GeAsSe in Pnna, No. 52, Si interstitial defect
functional: r2SCAN+rVV10
remark: the spin is unsure; a lower state may be missing
local magnetic moment on the Si atom in charge state -1, within its PAW sphere: 0.04 μB